Compound & System & Theory & Remark & Result \\
\hline
formation of MoBr$_{4}$* and NH$_{2}$* from Mo(NH$_{2}$)Br$_{4}$* on the Mo/N-terminated (001) facet of β-phase Mo$_{2}$N & - & r²SCAN+rVV10//rev-vdW-DF2 & the same calculation in rev-vdW-DF2 missed its lab check; may include the slab's own magnetism & activation barrier from the adsorbed reactant 1.10 eV \\
dissociation of adsorbed CH$_{3}$C(O)$_{2}$CHC(CH)O into adsorbed CH$_{3}$C(O)$_{2}$CC(CH)O and H on Ru(10-15) & - & RPBE//rev-vdW-DF2 & - & activation barrier from the adsorbed reactant 0.71 eV \\
elementary step Ti(cyclo[CCHCHCHCH])Cl$_{3}$* → TiCl$_{3}$* + cyclo[CCHCHCHCH]* over Al$_{3}$Ti(110) with Al termination & - & r²SCAN+rVV10//rev-vdW-DF2 & the same calculation in rev-vdW-DF2 missed its lab check & activation barrier from the adsorbed reactant 0.70 eV \\
reaction vtms* → Si(CH3)2(CHCH2)* + CH3* on Al-terminated θ-CuAl2(001) & vtms: vinyltrimethylsilane, SiC5H12 & RPBE//rev-vdW-DF2 & - & activation barrier from the adsorbed reactant 1.74 eV; energy of the transition state relative to the gas-phase reactant 1.20 eV \\